According to r²SCAN+rVV10, SiMe4 adsorbed on bare Pt(111) (adsorbed without dissociation, 0.94/nm²) has a shortest adsorbate–surface H–Pt distance of 2.27 Å and a largest change in C-H bond length on adsorption of 0.018 Å.